formula & space group & functional & c-axis refractive index at 589 nm & refractive index n$_a$ at 589 nm & n (E ∥ b, λ = 589 nm) \\
\hline
scandium vanadium chloride ScVCl$_6$ & C2/c & r2SCAN+U+rVV10 shifted to the HSE06 gap & 1.89 & 1.95 & 1.95 \\